{"formula": "reaction Ru(hfac)2(CO)2* + O* → Ru(CF3C(O)CC(CF3)O)(hfac)(CO)2* + OH* on Ru(0001)", "case": "hfac: hexafluoroacetylacetonate", "xc": "r2SCAN+rVV10//rev-vdW-DF2", "remark": "this method puts whole depositions too far uphill", "surface reaction energy ΔE, each adsorbate in its own cell [eV]": -0.17}
{"formula": "*MoF5 + *Si → *MoF4 + *SiF on Mo(110)", "xc": "RPBE//rev-vdW-DF2", "remark": "this method puts whole depositions too far uphill", "surface reaction energy ΔE, each adsorbate in its own cell [eV]": -0.89}